Relaxed structures from a DFT study of F on C's site next to vanadium (V, which isn't a vacancy) on Si's site in SiC (P63mc); 4H polytype, on the hexagonal site of Si and the quasi-cubic site of C

They can include metastable forms, forms that only their symmetry keeps from distorting, and reference structures, such as a clean host or a free molecule. Many lattices were held, and may come from another functional. Learned potentials proposed many of the starting structures, and made any amorphous part.

A supercell with the defect (79 C, 1 F, 79 Si and 1 V atoms, charge -1, net moment 3 μB), relaxed in HSE06:
160
Lattice="-6.1558 10.6622 0 7.6948 -2.6655 -10.0772 -12.3116 -5.3311 0" pbc="T T T"
Si -4.586 2.658 -10.068
Si -3.054 5.306 -10.069
Si -3.083 -0.014 -10.045
Si 0.019 -0.022 -10.031
Si -1.524 2.654 -10.009
Si 1.564 2.661 -10.027
Si 0.01 5.342 -10.041
C -6.176 -5.322 -8.229
C -3.078 -5.324 -8.201
C -7.695 -2.665 -8.192
C 1.546 -2.666 -8.19
C 4.619 -2.666 -8.191
C -4.634 -2.646 -8.23
C -1.518 -2.648 -8.227
C -9.236 -0.001 -8.19
C -6.164 0.004 -8.192
C -3.085 -0.003 -8.162
C 3.077 0 -8.188
C -10.776 2.648 -8.226
C -7.693 2.653 -8.221
C -4.627 2.659 -8.163
C -6.136 5.337 -8.223
C -3.072 5.341 -8.164
C 0.001 5.34 -8.157
C 0.018 -0.005 -8.149
C -1.523 2.656 -8.122
C 1.555 2.658 -8.147
Si -4.666 -6.245 -7.65
Si -3.078 -3.49 -7.652
Si -6.156 -3.551 -7.574
Si 0.004 -3.554 -7.575
Si -7.697 -0.888 -7.559
Si -4.629 -0.878 -7.557
Si 4.609 -0.892 -7.569
Si -9.235 1.779 -7.574
Si -6.161 1.776 -7.551
Si -7.654 4.423 -7.639
Si -4.611 4.442 -7.555
Si -1.537 -0.884 -7.549
Si 1.547 -0.896 -7.542
Si -3.081 1.779 -7.534
Si 0.011 1.771 -7.521
Si 3.088 1.771 -7.541
Si -1.54 4.443 -7.535
Si 1.54 4.443 -7.544
Si -3.075 7.108 -7.549
Si -0.002 7.111 -7.549
C -3.085 -3.49 -5.791
C -10.825 4.421 -5.789
C -7.681 4.436 -5.76
C -7.705 -6.223 -5.684
C -9.229 -3.558 -5.652
C -6.156 -3.553 -5.684
C -10.775 -0.886 -5.651
C -7.7 -0.887 -5.664
C -4.63 -0.873 -5.675
C -1.544 -0.891 -5.651
C 1.539 -0.893 -5.651
C -12.309 1.786 -5.654
C -9.24 1.783 -5.674
C -6.18 1.788 -5.651
C -4.636 4.45 -5.651
C -6.163 7.109 -5.675
C -3.081 7.112 -5.656
C -3.088 1.781 -5.641
C 0.003 1.774 -5.634
C -1.545 4.449 -5.643
Si -9.261 5.353 -5.583
Si -9.23 -5.336 -5.032
Si -6.168 -5.33 -5.047
Si -10.766 -2.666 -5.03
Si -7.686 -2.667 -5.037
Si -1.546 -2.674 -5.043
Si -4.626 -2.649 -5.044
Si -12.314 0.008 -5.031
Si -9.234 0.006 -5.038
Si -6.164 0.008 -5.033
Si -3.087 0.001 -5.028
Si -0.001 -0.005 -5.027
Si -13.852 2.672 -5.033
Si -10.766 2.681 -5.043
Si -7.719 2.685 -5.038
Si -4.632 2.671 -5.03
Si -1.542 2.669 -5.029
Si -6.181 5.343 -5.038
Si -3.089 5.336 -5.033
Si -4.62 7.995 -5.035
F -9.338 5.411 -3.965
C -7.682 -2.668 -3.154
C -4.596 -2.608 -3.191
C -9.23 0.008 -3.15
C -12.347 5.281 -3.197
C -9.235 -5.333 -3.147
C -10.766 -2.663 -3.146
C -12.315 0.005 -3.146
C -6.165 0.014 -3.149
C -3.069 0.012 -3.143
C -0.001 -0.003 -3.143
C -13.856 2.65 -3.148
C -10.759 2.683 -3.15
C -7.726 2.713 -3.137
C -4.632 2.672 -3.142
C -1.539 2.673 -3.143
C -6.211 5.336 -3.135
C -3.099 5.328 -3.147
C -7.703 7.976 -3.148
C -4.625 7.989 -3.149
Si -7.651 -4.462 -2.543
Si -10.766 -4.446 -2.527
Si -12.308 -1.772 -2.527
Si -9.216 -1.777 -2.53
Si -6.118 -1.794 -2.541
Si -3.091 -1.789 -2.527
Si -13.863 0.888 -2.528
Si -10.768 0.906 -2.529
Si -7.696 0.913 -2.524
Si -4.617 0.889 -2.522
Si -1.54 0.892 -2.525
Si -15.388 3.548 -2.528
Si -12.307 3.572 -2.53
Si -6.174 3.564 -2.505
Si -3.088 3.556 -2.525
V -10.492 6.055 -2.499
Si -4.644 6.216 -2.517
Si -6.167 8.872 -2.527
Si -9.249 3.58 -2.352
Si -7.721 6.224 -2.35
C -10.764 -4.443 -0.632
C -12.309 -1.776 -0.634
C -9.218 -1.777 -0.634
C -6.127 -1.785 -0.636
C -13.856 0.89 -0.635
C -10.768 0.888 -0.632
C -7.674 0.888 -0.629
C -4.608 0.888 -0.623
C -1.535 0.888 -0.632
C -15.388 3.546 -0.634
C -12.303 3.546 -0.62
C -6.157 3.557 -0.604
C -3.083 3.557 -0.633
C -13.828 6.209 -0.636
C -4.614 6.215 -0.619
C -9.219 8.88 -0.618
C -6.152 8.879 -0.631
C -9.216 3.506 -0.491
C -10.736 6.199 -0.479
C -7.645 6.23 -0.49
Si -10.764 -2.664 -0.028
Si -7.666 -2.672 -0.035
Si -12.318 0.007 -0.031
Si -9.217 0.008 -0.03
Si -6.142 -0.014 -0.011
Si -3.073 -0.009 -0.007
Si 0.003 -0.01 -0.029
Si -13.846 2.667 -0.009
Si -4.617 2.662 -0.001
Si -1.547 2.668 -0.03
Si -15.373 5.323 -0.03
Si -3.077 5.331 -0.007
Si -4.616 7.993 -0.006

A supercell with the defect (79 C, 1 F, 79 Si and 1 V atoms, charge -1, net moment 1 μB), relaxed in HSE06:
160
Lattice="-6.1558 10.6622 0 7.6948 -2.6655 -10.0772 -12.3116 -5.3311 0" pbc="T T T"
Si -4.596 2.659 -10.058
Si -3.06 5.314 -10.059
Si -3.082 -0.016 -10.043
Si 0.016 -0.021 -10.032
Si -1.519 2.651 -10.002
Si 1.562 2.662 -10.027
Si 0.011 5.341 -10.039
C -6.176 -5.323 -8.23
C -3.079 -5.324 -8.203
C -7.696 -2.665 -8.192
C 1.546 -2.666 -8.19
C 4.619 -2.666 -8.19
C -4.635 -2.647 -8.231
C -1.518 -2.646 -8.229
C -9.236 -0.001 -8.19
C -6.165 0.003 -8.191
C -3.087 -0.004 -8.16
C 3.077 0 -8.187
C -10.776 2.647 -8.227
C -7.694 2.652 -8.221
C -4.628 2.658 -8.158
C -6.136 5.337 -8.223
C -3.072 5.342 -8.159
C 0.001 5.34 -8.155
C 0.018 -0.005 -8.149
C -1.523 2.656 -8.117
C 1.555 2.658 -8.146
Si -4.666 -6.246 -7.653
Si -3.078 -3.489 -7.656
Si -6.156 -3.553 -7.574
Si 0.004 -3.553 -7.575
Si -7.697 -0.889 -7.559
Si -4.629 -0.88 -7.556
Si 4.61 -0.891 -7.568
Si -9.235 1.778 -7.574
Si -7.655 4.423 -7.64
Si -4.613 4.442 -7.552
Si -1.537 -0.883 -7.549
Si 1.547 -0.895 -7.541
Si -6.163 1.775 -7.548
Si -3.082 1.777 -7.531
Si 0.011 1.771 -7.519
Si 3.087 1.771 -7.541
Si -1.54 4.443 -7.532
Si 1.54 4.443 -7.543
Si -3.075 7.109 -7.547
Si -0.003 7.111 -7.549
C -3.082 -3.486 -5.799
C -10.824 4.416 -5.794
C -7.682 4.436 -5.763
C -7.702 -6.222 -5.683
C -9.227 -3.558 -5.651
C -6.153 -3.555 -5.683
C -10.775 -0.886 -5.651
C -7.7 -0.889 -5.664
C -4.631 -0.875 -5.673
C -1.544 -0.889 -5.652
C -12.311 1.785 -5.655
C -9.24 1.782 -5.675
C -6.163 7.111 -5.675
C -3.081 7.113 -5.655
C 1.541 -0.892 -5.65
C -6.182 1.788 -5.649
C -3.091 1.781 -5.639
C 0.003 1.775 -5.632
C -1.547 4.449 -5.641
C -4.639 4.452 -5.649
Si -9.261 5.354 -5.586
Si -9.227 -5.336 -5.032
Si -6.159 -5.333 -5.047
Si -10.765 -2.666 -5.03
Si -7.684 -2.669 -5.037
Si -4.62 -2.655 -5.045
Si -1.546 -2.671 -5.045
Si -12.315 0.007 -5.031
Si -9.234 0.005 -5.038
Si -6.164 0.007 -5.033
Si -3.088 0.001 -5.029
Si 0 -0.004 -5.026
Si -13.852 2.672 -5.033
Si -10.768 2.678 -5.044
Si -7.723 2.688 -5.035
Si -4.636 2.672 -5.028
Si -1.544 2.668 -5.027
Si -6.187 5.345 -5.036
Si -3.092 5.336 -5.032
Si -4.621 7.995 -5.035
F -9.348 5.429 -3.984
C -7.677 -2.672 -3.153
C -4.585 -2.628 -3.189
C -9.23 0.005 -3.15
C -10.768 2.667 -3.152
C -12.321 5.28 -3.194
C -7.697 7.99 -3.15
C -9.227 -5.334 -3.147
C -10.764 -2.663 -3.146
C -12.319 0 -3.146
C -6.164 0.012 -3.149
C -3.072 0.013 -3.143
C 0.003 0.002 -3.142
C -13.857 2.65 -3.149
C -7.738 2.72 -3.135
C -4.639 2.675 -3.14
C -1.542 2.672 -3.143
C -6.226 5.342 -3.132
C -3.105 5.33 -3.146
C -4.625 7.991 -3.149
Si -7.641 -4.465 -2.542
Si -10.762 -4.444 -2.528
Si -12.309 -1.775 -2.527
Si -9.213 -1.779 -2.53
Si -6.113 -1.798 -2.54
Si -3.085 -1.785 -2.527
Si -13.866 0.887 -2.528
Si -10.771 0.899 -2.53
Si -7.699 0.918 -2.525
Si -4.619 0.892 -2.522
Si -1.539 0.892 -2.525
Si -15.388 3.547 -2.528
Si -12.306 3.564 -2.531
Si -6.184 3.57 -2.505
Si -3.092 3.556 -2.524
Si -4.653 6.217 -2.517
Si -6.164 8.877 -2.528
Si -9.28 3.599 -2.356
V -10.49 6.057 -2.442
Si -7.751 6.238 -2.353
C -10.764 -4.444 -0.633
C -12.309 -1.777 -0.634
C -9.218 -1.777 -0.634
C -6.128 -1.784 -0.635
C -13.857 0.889 -0.635
C -10.77 0.887 -0.633
C -7.674 0.889 -0.631
C -4.609 0.889 -0.623
C -1.536 0.888 -0.632
C -15.389 3.546 -0.633
C -12.303 3.547 -0.617
C -6.159 3.558 -0.603
C -3.085 3.557 -0.633
C -13.829 6.209 -0.635
C -4.615 6.216 -0.618
C -9.221 8.879 -0.616
C -6.153 8.879 -0.631
C -9.219 3.506 -0.489
C -10.744 6.202 -0.456
C -7.647 6.231 -0.486
Si -10.765 -2.664 -0.029
Si -7.667 -2.671 -0.034
Si -12.319 0.006 -0.031
Si -9.217 0.009 -0.031
Si -6.143 -0.012 -0.011
Si -3.074 -0.008 -0.006
Si 0.003 -0.01 -0.03
Si -13.847 2.667 -0.008
Si -4.62 2.664 -0.001
Si -1.548 2.668 -0.03
Si -15.375 5.322 -0.03
Si -3.078 5.331 -0.007
Si -4.618 7.993 -0.006
